When rhombohedral ordered In₀.₅Ga₀.₅P₀.₂₅As₀.₇₅ [R3m, rhombohedral] is calculated with PBEsol, the average volume per atom is 24.7 Å3/atom.